Calculated properties

When a C atom (bonded to 3 H and Si; C-Si 1.84 Å) of intact adsorbed SiMe2(NMe2)2 on dried amorphous SiO2 surface with strained, exposed Si and a free OH density of 1.4 nm⁻² (coverage 0.69 per nm²) is calculated with r2SCAN ΔSCF on r2SCAN+rVV10 geometries (remark: its lab check passed, but had no case like this; one small patch, and a learned potential made the glass; the surface is metastable, as it has a lower form), the C 1s core ionization energy (relative to the vacuum level of the surface with no adsorbate, calibrated using one experimental peak) is 290.25 eV.
We ran hybrid DFT (HSE06) on O_i in amorphous InGaZnO4 (at a site where it rests at charge 0 as a peroxide ion, with O bonded to In at 2.12 Å, In at 2.16 Å, and O bonded to In at 2.11 Å, Fermi level at the conduction band minimum, against ½O2) (remark: a learned potential made the glass; not checked against measurements, and a related check on crystals missed; a single hole may be bound too weakly; one site in one model) and found that its formation energy in charge state -1 is -0.01 eV.
When an amidinate adlayer of MeC(NMe)2 on NiAl(110) terminated by both Al and Ni (0.94 nm² cell, Me-amd: N,N'-dimethylacetamidinate) is calculated with RPBE//rev-vdW-DF2 (remark: not checked against measurements; the surface itself rearranges; a forced packing, past saturation), the adlayer formation energy per adsorbate at 5.3 nm⁻², from CH4(g), NH3(g) and H2(g) is 7.64 eV.
We ran harmonic transition-state theory on rev-vdW-DF2 on the reaction chd* → cyclo[CH2CHCHCHCHCH]* + H* on Mo(110) precovered with 10.7 H per nm² (1.12 nm² cell, chd: 1,3-cyclohexadiene) (remark: this method missed its lab check on clean surfaces' barriers; any barrier to entering the layer is left out; may be too fast, as any rise to the separated fragments isn't counted) and found that its log10 of the reactive sticking coefficient at 300 °C, neglecting site blocking by the layer is 0.0.